DFT results

| Formula | Symmetry | Case | Method | Remark | Energy of formation [eV per atom] |
|---|---|---|---|---|---|
| VTa | R-3m | - | r²SCAN+rVV10 | doubtful: it includes the strain energy of another functional's geometry | 0.34 |
| HfSiC2 | P3m1 | P3m1 ordering, 38% unlike pairs | DFT-PBEsol | - | -0.07 |
| orthorhombic ZnSnN2 | Pna21 | - | WC | doubtful: it includes the strain energy of another functional's geometry | -0.07 |
| CoNi2Si6 | I4/mmm | - | DFT-PBE | - | -0.41 |